{"compound": "tetragonal In3GaAl2Sb6", "space_group": "No. 115", "system": "-1% equibiaxial strain in (001)", "method": "MACE-MPA-0 (machine-learned potential)", "lowest optical phonon at the zone centre (negative if imaginary) [cm⁻¹]": 34.06}
{"compound": "rhombohedral In2NP", "space_group": "No. 160", "method": "SCAN", "remark": "doubtful: it includes the strain energy of another functional's geometry", "formation energy [eV/atom]": -0.02}
{"compound": "GaAlN2", "space_group": "P3m1", "method": "DFT (r2SCAN)", "calculated smallest direct gap [eV]": 3.395}
{"compound": "tetragonal Ba2Sn2Se3S", "space_group": "No. 139", "system": "at a pressure of 1 GPa", "method": "LAK", "calculated band gap [eV]": 0.66}
{"compound": "hcp Pd", "space_group": "No. 194", "experiment": "Pd (Fm-3m): bulk modulus = 180.8 GPa (300 K)", "method": "SevenNet-l3i5 (machine-learned potential)", "bulk modulus [GPa]": 164}
{"compound": "tetragonal CsKMgSe2", "space_group": "No. 115", "method": "DFT (LDA)", "elastic constant C33 [GPa]": 50.34, "elastic constant C44 [GPa]": 7.50, "Poisson's ratio (Hill average)": 0.347, "longitudinal speed of sound in a polycrystal [km/s]": 3.355, "transverse speed of sound in a polycrystal [km/s]": 1.623, "elastic Debye temperature [K]": 170.9}
{"compound": "rhombohedral Ge3Si", "space_group": "No. 160", "system": "+1.2% equibiaxial strain in (11-20)", "method": "GW (G₀W₀@PBE)", "calculated smallest direct gap [eV]": 0.947}
{"compound": "AlGa2N3", "space_group": "P3m1", "method": "DFT-PBEsol", "remark": "doubtful: it includes the strain energy of another functional's geometry", "formation energy [eV/atom]": -0.83}